At the PBEsol+D3(BJ) level, Al2TeSe [R3m] shows an E_form of -0.4 eV atom⁻¹.